First-principles data

formula	space group	case	theory	remark	result
NiAs-type PtSn	P6₃/mmc	-2% [11̄00] uniaxial strain	MACE-MPA-0 (machine-learned potential)	-	elastic strain energy 2.038 meV per atom; uniaxial normal stress (compression negative) -1.552 GPa
RhSi	P2₁/c	(001) biaxial strain, ε_∥ = -2.25%, ε_⊥ = 0	PBE	doubtful	elastic strain energy 24.67 meV per atom